Computed values

HSE06 hybrid DFT gives α-silver gallium oxide (+0.75% biaxial strain in the (0001) plane) (remark: doubtful) a hole mass (harmonic mean over directions) of 0.713 m_e.

DFT (PBEsol) gives Cu2Al2GeO6 (C2/m) (remark: doubtful) a hole mass (harmonic mean over directions) of 2.450 m_e.

TM predicts that Mg4Nb2S9 (P63/m, No. 176) has a hole mass (harmonic mean over directions) of 0.592 m_e.

HSE06+D3(BJ) predicts that C8H10P2 (P21/c) (at 2 GPa) (remark: doubtful) has a hole mass (harmonic mean over directions) of 2.483 m_e.

r²SCAN+rVV10 gives C18H4F4N4S4 (P-1, No. 2) (at 4.5 GPa) a hole mass (harmonic mean over directions) of 1.170 m_e.

DFT-LDA gives gallium oxybromide (Pmmn, No. 59) (remark: doubtful) a hole mass (harmonic mean over directions) of 1.193 m_e.

MS-B86bl gives LiLuNiPb (F-43m, No. 216) (+1.5% biaxial strain in the (001) plane, other dimensions held) (remark: doubtful: the gap is so narrow that the bands may be inverted) a hole mass (harmonic mean over directions) of 0.211 m_e.

DFT-LDA gives La3CuPbS7 (P63, No. 173) a hole mass (harmonic mean over directions) of 1.083 m_e.